Simulation summary

the gas-phase dissociation Hhfac⁺ → CF3C(O)CHC(CF2)OH + F⁺, parent molecule: hexafluoroacetylacetone (enol) / ωB97M-V//ωB97X-D3(BJ) (remark: not checked against measurements) / dissociation energy at 0 K: 12.06 eV
gas-phase dissociation TaEtCl2⁻ → TaEtCl + Cl⁻ / ωB97M-V//ωB97X-D3(BJ) (remark: not checked against measurements; a ground state's spin is unsure) / dissociation energy at 0 K: 2.20 eV
the gas-phase dissociation SiCl(NMe2)2⁻ → Si(NMe2)2 + Cl⁻ / ωB97M-V//ωB97X-D3(BJ) (remark: not checked against measurements) / dissociation energy at 0 K: 0.96 eV
reaction GaFBr₂⁺(g) → GaBr₂(g) + F⁺(g) / ωB97M-V//ωB97X-D3(BJ) (remark: not checked against measurements) / dissociation energy at 0 K: 11.66 eV
unimolecular decomposition of the free BCl₂I cation to I + BCl₂⁺ / ωB97M-V//ωB97X-D3(BJ) (remark: not checked against measurements) / dissociation energy at 0 K: 0.92 eV
dissociation of rearranged TaH₂Cl₃⁺ into TaHCl₃⁺ and H in the gas phase / ωB97M-V//ωB97X-D3(BJ) (remark: not checked against measurements) / dissociation energy at 0 K: 1.48 eV
reaction CuS⁺(g) → Cu⁺(g) + S(g) / ωB97M-V//ωB97X-D3(BJ) (remark: not checked against measurements) / dissociation energy at 0 K: 2.07 eV
gas-phase dissociation AlH2(SiMe3)⁺ → AlH(SiMe3)⁺ + H / ωB97M-V//ωB97X-D3(BJ) (remark: not checked against measurements) / dissociation energy at 0 K: 1.45 eV
the gas-phase dissociation ZrMeCl2⁺ → ZrCl2⁺ + CH3 / ωB97M-V//ωB97X-D3(BJ) (remark: not checked against measurements) / dissociation energy at 0 K: 3.06 eV
gas-phase dissociation Bi(OMe)3⁻ → Bi(OMe)2⁻ + OCH3 / ωB97M-V//ωB97X-D3(BJ) (remark: not checked against measurements) / dissociation energy at 0 K: 1.91 eV
loss of CO from gas-phase W(CO)₃(NH₃)⁺ to form W(CO)₂(NH₃)⁺ / ωB97M-V//ωB97X-D3(BJ) (remark: not checked against measurements; far from the other functionals) / dissociation energy at 0 K: 1.99 eV
the gas-phase dissociation In(OH)2⁺ → In(OH)⁺ + OH / ωB97M-V//ωB97X-D3(BJ) (remark: not checked against measurements) / dissociation energy at 0 K: 3.13 eV